Task: estimate the ωB97X-D3(BJ) result for the abstraction reaction RhH(CO)$_{4}$ + Cl → Rh(CO)$_{4}$ + HCl in the gas phase.
Answer: activation entropy at 298 K and 1 bar (from separated reactants, doublet path) -99.4 J/(mol K) and zero-point contribution to the activation enthalpy (from separated reactants, doublet path) -6.7 kJ/mol

Task: estimate the r2SCAN-D4/SMD//B3LYP-D4 result for Y-O bond breaking by F⁻(aq) in Y$_{2}$O$_{3}$ modeled as an YCl$_{2}$(H$_{2}$O)-OY(OH)$_{2}$(H$_{2}$O) cluster (3 added explicit waters, c(etchant) = 1 mol/L, via initial addition of the new group to the metal) (remark: this method missed its lab check; includes the metal's uptake of water; the metal may hold too few waters; forms with a further bridge, which can be much lower, were left out).
Answer: Gibbs energy of the intermediate relative to the separated reactants (with the bond whole and a new group other than water on the metal, 25 °C) -114.5 kJ/mol, Gibbs energy of the second transition state relative to the separated reactants (Y-O breaks and H transfer, 25 °C) -68.2 kJ/mol and Gibbs energy of the product complex relative to the separated reactants (25 °C) -81.3 kJ/mol